LDA run on PbSnTe2 (11-20) (R3m, no. 160), 8.8 Å film (remark: doubtful: it includes the strain energy of another functional's geometry) finished: surface formation energy = 0.38 J m⁻²
r2SCAN run on EuCo2P2 (100) (I4/mmm, no. 139), 7.6 Å film finished: surface formation energy = 1.45 J m⁻²
PBEsol run on InGaAl2P4 (P222_1, no. 17), neutral vacancy on the indium sublattice, 32-atom cell, from the pure elements finished: formation energy = 4.08 eV
PBEsol run on Cr3Pd2 (I4/mmm, no. 139) finished: electronic DOS in a window of about ±0.2 eV centered on the Fermi energy = 0.921 states/eV per atom, polycrystalline shear modulus in the Voigt-Reuss-Hill approximation = 83.43 GPa, E_Hill = 223.8 GPa, elastic stiffness coefficient c11 = 405.2 GPa, elastic stiffness coefficient c12 = 116.5 GPa, elastic stiffness coefficient c13 = 197.9 GPa
HSE06 run on ZnWN2 (P6_3/mmc, no. 194) finished: computed Eg (direct) = 2.374 eV, hole effective mass mh* harmonically averaged over directions = 0.564 m_0
r²SCAN+SOC run on CaLa2In9 (P4/mmm), neutral In vacancy (site 2 of 4), 24-atom cell, from the pure elements (remark: doubtful: it includes the strain energy of another functional's geometry) finished: formation energy = 1.38 eV
r2SCAN run on SiSn (10-10) (P-3m1, no. 164), 14.7 Å film, hydrogen-capped finished: surface energy referenced to the bulk and molecular H2 = 0.282 J m⁻²
HSE12s run on Ti3Ir2NiAl3 (P-62m, no. 189) finished: electronic DOS in a window of about ±0.4 eV centered on the Fermi energy = 0.165 states/eV per atom